fluorinated monoclinic HfO2(-111), with 18.3 F per nm², reaction Hf* + 4 F* → Hf vacancy + HfF4(g) at a top Hf atom (originally bonded to already come out onto the surface, 6.3 Å from its site, and has 6 F), in a rebuilt form of the surface, 1.31 nm² cell | rev-vdW-DF2//r2SCAN+rVV10 (remark: not checked against measurements; the surface has many rebuilt forms, and lower ones may exist; the surface is metastable, as it has a lower form) | desorption energy of the etch product: 2.25 eV
gas-phase reaction SnH3(hmds) → SnH3 + hmds, hmds: bis(trimethylsilyl)amido | a collision-limit estimate on CCSD(T)//PBE0-D3(BJ) (remark: not checked against measurements) | log10 of an upper bound on the high-pressure rate constant in s⁻¹ (200 °C): -18.4 | log10 of an upper bound on the high-pressure rate constant in s⁻¹ (300 °C): -11.8 | log10 of an upper bound on the high-pressure rate constant in s⁻¹ (400 °C): -7.2
cubic aluminum (Fm-3m), free-standing (110) nanofilm (thickness 2.96 nm), 21 monolayers | r²SCAN | density of states at the Fermi level: 0.421 states/(eV atom)
aqueous cleavage of the Zn-O bond of Zn(OH)(H2O)2-OSn(OH)3 (a cluster model of an oxide of In, Ga, Zn or Sn, such as IGZO or ITO) by water, microsolvated by 3 additional waters, hydrolysis in pure water | ωB97M-V/SMD//B3LYP-D4 (remark: this method missed its lab check; includes the metal's uptake of water; the metal may hold too few waters; forms with a further bridge, which can be much lower, were left out) | electronic energy of the reactant complex relative to the separated reactants: -130.3 kJ/mol | electronic energy of the transition state relative to the separated reactants (Zn-O breaks): -110.3 kJ/mol | electronic energy of the product complex relative to the separated reactants: -122.0 kJ/mol
Cu2O(100) with 5.6 bridging OH per nm² (a model of copper's native oxide), reaction O-H* + CoCp2 → O-Co(C5H5)* + CpH (CoCp2 = bis(cyclopentadienyl)cobalt), 1.43 nm² cell | HSE06-D3(BJ)//r2SCAN+rVV10 (remark: not checked against measurements; its electronic state is in doubt) | reaction energy (from the separated reactants to the separated products): 0.11 eV | desorption energy of the gaseous product: -0.05 eV
decomposition of surface-bound CHNH2 to surface-bound CHNH and hydrogen adatom on Ru(0001) | harmonic transition-state theory on RPBE//rev-vdW-DF2 | log10 of the forward rate constant in s⁻¹ (200 °C): 3.2 | log10 of the forward rate constant in s⁻¹ (300 °C): 5.0 | log10 of the forward rate constant in s⁻¹ (400 °C): 6.2 | log10 of the backward rate constant in s⁻¹ (300 °C, per site at unit coverages): 0.4
tetragonal tungsten disilicide (I4/mmm), C11b, shear along [1-11] on (110) superimposed on a constant 4 GPa hydrostatic pressure, remaining stresses relaxed, stress and strain zeroed at the hydrostatic state | r²SCAN | true shear stress (at 1.4% shear strain): 2.99 GPa | true shear stress (at 3.5% shear strain): 7.40 GPa | true shear stress (at 7% shear strain): 14.4 GPa | true shear stress (at 10.5% shear strain): 20.5 GPa | true shear stress (at 14% shear strain): 25.4 GPa | true shear stress (at 17.5% shear strain): 29.1 GPa
AlN(0001), with three F for every four top Al atoms, surface F atom (bonded to Al; 0.1 Å below the adsorbate-free surface's top heavy atom; one of 2 alike) beside reacted HCl (split into Cl (on Al) and H (on F)), coverage 1.00 per nm² | r2SCAN ΔSCF on r2SCAN+rVV10 geometries (remark: its lab check passed, but had no case like this; the slab has an unscreened polarization field; the slab's own field lowers the top's lines by roughly 0.55 eV against the substrate's; other products may be lower) | core-level F 1s binding energy (from the vacuum level of the adsorbate-free surface, calibrated to one measured line): 690.48 eV
SiI3OH adsorbed on Si-terminated Mo3Si(110) | detailed balance with unit sticking on optB88-vdW//rev-vdW-DF2 (remark: the same calculation in rev-vdW-DF2 missed its lab check on binding energies) | log10 of the desorption rate constant in s⁻¹ (200 °C): -6.1 | log10 of the desorption rate constant in s⁻¹ (300 °C): -1.9 | log10 of the desorption rate constant in s⁻¹ (400 °C): 1.0
transition state 3 of the Si(NH2)3-N(CH3)SiH3 + OH⁻ reaction in water (Si–N scission pathway, cluster model of SiCN), 3 further explicit waters, etchant at 1 mol/L, associative path; at this point: H transfer | ωB97M-V/SMD//B3LYP-D4 | Si-N Wiberg bond order (bond to the leaving group): 0.48 | intrinsic atomic orbital charge on the central Si: 1.70 e | intrinsic atomic orbital charge on the leaving N: -0.86 e
SiCl4* on Si-terminated tetragonal MoSi2(112) with O* preadsorbed at 12.1 nm⁻², lateral cell area: 1.24 nm² | rev-vdW-DF2 (remark: the surface itself rearranges; the layer has a lower arrangement that the search missed; may include a further rebuilding of the surface) | longest Cl-Si bond length within the adsorbate: 2.05 Å
polar o-phase (Pca21) HfO2 (001) film with 6 layers of metal ions and vacuum on both sides, polar axis along c, 1×2 cell of 52 Å² with 2 In on Hf sites in the middle layers, 1 O vacancy, and 2 each of OH⁻ added on the positive face and H⁺ on the negative face | LDA on r2SCAN+rVV10 geometries (remark: not checked against measurements) | solution energy (taking up bixbyite In2O3 and giving off monoclinic HfO2): 0.176 eV per In
amorphous phase of In-Ga-Zn-O with 4:1:1 cation stoichiometry, Zn atom (bonded to 5 O; 3.61 Å from the defect) at an O vacancy holding two H (charge 0; as two H on metals; the missing O was bonded to 2 In, 1 Ga and 1 Zn; nearest metals Ga at 2.0 Å, In at 2.4 Å, Zn at 2.4 Å, In at 2.5 Å and In at 3.2 Å) | HSE06 on r2SCAN geometries (remark: such values missed their lab check; a learned potential made the glass) | quadrupole coupling C_Q of ⁶⁷Zn: 31.8 MHz
W(110)-supported Rh6 cluster, unreacted with the surface | r2SCAN+rVV10 (remark: this method missed its lab check) | energy of the heaped or upright form less the flat-lying form: 3.39 eV
amorphous InGaZnO4 of low density (5.53 g/cm³), In atom (neighbours O at 2.09, 2.09, 2.12, 2.13 and 2.30 Å; nearest metal Zn at 3.06 Å; 4.6 Å from the defect) at an O vacancy (charge +1; the missing O was bonded to 2 In, 1 Ga and 1 Zn; nearest metals Zn at 1.7 Å, Ga at 1.9 Å, In at 2.3 Å, In at 2.7 Å and Zn at 3.8 Å) | HSE06 on r2SCAN geometries (remark: a learned potential made the glass; this form is never the stable one in HSE06) | net s spin on the atom (in its PAW sphere): 0.002 electrons | net p spin on the atom (in its PAW sphere): 0.000 electrons | net d spin on the atom (in its PAW sphere): 0.000 electrons
free-standing ZrO2 slab (parent phase: tetragonal P42/nmc, orientation: (100), cation layers: 8), indexed with a = 3.6 Å, b = 3.6 Å, c = 5.2 Å, clean slab biaxially strained by -1.5% | r2SCAN+rVV10 (remark: this method missed its lab check; the film left that phase as it relaxed, and what it became depends on the search) | change from the bulk in the spacing between cation layers 1 and 2 (counted from the surface, mean of both faces): -32.5 % | change from the bulk in the spacing between cation layers 2 and 3 (counted from the surface, mean of both faces): 34.8 % | change from the bulk in the spacing between cation layers 3 and 4 (counted from the surface, mean of both faces): -23.0 % | change from the bulk in the spacing between cation layers 4 and 5 (counted from the surface, mean of both faces): 27.3 %
decomposition of surface-bound CH3CH2C(C)O to surface-bound CH3CHC(C)O and hydrogen adatom on Mo(321) | r2SCAN+rVV10//rev-vdW-DF2 (remark: not checked against measurements) | reaction energy (each species adsorbed separately): -0.33 eV
reaction CH3N(a) → CH3(a) + N(a) on Al-terminated γ-TiAl(110) | optB88-vdW//rev-vdW-DF2 (remark: the same calculation in rev-vdW-DF2 missed its lab check) | activation barrier from the adsorbed reactant: 1.04 eV
gas-phase dissociation InCl2(NMe2) → InCl2 + NMe2 | B2GP-PLYP-D3(BJ)//ωB97X-D3(BJ) (remark: not checked against measurements) | bond dissociation energy at 0 K: 2.41 eV
monoclinic HfO2 (P21/c), Ti on Hf's site, net spin 1 μB at charge -1 and 2 μB at charge -2 | DD-r2SCAN | transition level above valence band (-1/-2): 5.67 eV | transition level below conduction band (-1/-2): 0.91 eV
molecular O2 trapped interstitially in an amorphous In/Ga/Zn oxide, In:Ga:Zn = 1:4:1, at a site beside a void where it rests at charge 0 as a triplet O2 molecule, with O bonded to Zn at 2.37 Å, and O bonded to Zn at 2.50 Å, Fermi level at the conduction band minimum, against O2 gas | DD-PBE0 (remark: a learned potential made the glass; not checked against measurements, and a related check on crystals missed; without dispersion; one site in one model) | formation energy (charge 0): 0.86 eV | formation energy (charge -1): -0.60 eV | formation energy (charge -2): -1.36 eV
delta-Ni2Al3 (P-3m1), crystal structure from r2SCAN | HSE | mean Fermi velocity: 10.1 ×10⁵ m/s
reaction Ni(tmeda)Cl2* + SiH3* → Ni(tmeda)Cl* + SiH3Cl* on Ni/Si-terminated NiSi(111), tmeda: tetramethylethylenediamine | rev-vdW-DF2 (remark: this method missed its lab check; no saddle, as the path falls straight to the products; further bonds break past the saddle) | energy of the proposed path's top above the separately adsorbed reactants: 0.82 eV
cubic titanium nitride (Fm-3m), Al randomly substituted for Ti, defect-to-lattice-site ratio 12.0:100, corresponding to 24% of the titanium positions | GGA-PBEsol | shortest distance from Al to the nearest Al: 2.86 Å | shortest distance from Al to the nearest Ti: 2.92 Å | shortest distance from Al to the nearest N: 1.99 Å | shortest distance from Ti to the nearest Ti: 2.86 Å | shortest distance from Ti to the nearest N: 2.02 Å | shortest distance from N to the nearest N: 2.76 Å